Calculated properties

Formula, Symmetry, System, Method, Remark, Result
Fr3Bi, I4/mmm, -, r2SCAN, -, volume 55.2 Å³/atom
Cu5Pt, P2/m, -, PET-OMAD-S (machine-learned potential), -, lowest optical phonon at the zone centre (negative if imaginary) 74.87 cm⁻¹
Sn3Al3Ir4, P2/m, -, OFR2, doubtful: it includes the strain energy of another functional's geometry, formation energy -0.47 eV/atom
calcium pyroniobate, Fd-3m, "Mo_Nb, 1 in 8", r2SCAN+D3(BJ)-ATM, -, net spin moment of the cell 1 μB; largest spin moment on one atom 0.579 μB
In3GaSe4, Cm, "sheet, 1 layer", HSE06+BSE, -, binding energy of the lowest direct exciton 0.535 eV
NbSrO3(100), Pnma, 11.3 Å film, SevenNet-0 (machine-learned potential), -, surface energy 0.90 J/m2
VMo3S4Te4, Imm2, "Va_S^{×} (next to 2 Mo and 1 V), 24-atom cell, from the pure elements", HSE06, doubtful: it includes the strain energy of another functional's geometry, formation energy 2.60 eV
Nb2Mo2CN3, P2/m, -, PBEsol, -, volume 10.2 Å³/atom
Ga3AgPt2Pd2La2, I2_12_12_1, -, LDA, -, density of states within about 0.4 eV of the Fermi level 0.581 states/eV per atom
CaCs2Cl2I2(100), I4/mmm, 8.1 Å film, r2SCAN+D4, -, electron affinity 1.10 eV
TaRb2SCl5, I4mm, "N_S, 1 in 4", GW (G0W0@r2SCAN), -, calculated gap between filled and empty levels 2.843 eV
Pt4PdNi3Ge8, Cm, "Cu substituting for Ni (site 3 of 3), 1 in 6", r2SCAN, -, density of states within about 0.4 eV of the Fermi level 0.295 states/eV per atom
Mo2Nb(001), I4/mmm, 14.3 Å film, r2SCAN+SOC, -, density of states within about 0.2 eV of the Fermi level 1.095 states/eV per atom
calcium selenite, P2_1/c, "In_Se, 1 in 8", HSE06, -, substitution energy 1.79 eV
ordered MoSe0.5Te1.5, Cm, "2D sheet, 3 layers", HISS, -, mean electron effective mass 0.59 m_e
CuZr2Ge4, Cmcm, -, r2SCAN, -, lattice constant a 3.793 Å; lattice constant b 33.68 Å; lattice constant c 3.775 Å
ordered Cd0.5Zn0.5S0.75Se0.25, Fmm2, "Cl_S (site 2 of 2), 1 in 12", r2SCAN+D3(BJ)-ATM, doubtful: it includes the strain energy of another functional's geometry, substitution energy 1.22 eV
tungsten diselenide, -, "Ta_W in a sheet, 1 in 12", r2SCAN, -, lattice constant a 3.323 Å; height between the outermost atoms 3.351 Å; mean distance from the doped site to its 6 nearest neighbours 2.572 Å; change in area per atom 0.521 %
In3GaAl3N7, Cm, "neutral N interstitial, 42-atom cell", PBEsol, -, net spin moment of the cell 1 μB; largest spin moment on one atom 0.228 μB
CuTeSeCl, P21/c, "sheet, 2 layers", r2SCAN+D3(BJ), -, mean electron effective mass 1.86 m_e
SnCdEu(10-10), P6_3mc, 8.5 Å film, r2SCAN, -, net magnetic moment 2.42 μB/atom
Ti5Se4, I4/m, "Sr_Ti (12-fold site), 1 in 15", SOGGA11, -, density of states within about 0.4 eV of the Fermi level 0.863 states/eV per atom
AlV2N(11-20), R-3m, 7.1 Å film, HSE06, doubtful: it includes the strain energy of another functional's geometry, surface energy 2.23 J/m2
TaCaNO2, I4/mcm, -, HSE06, -, formation energy -2.44 eV/atom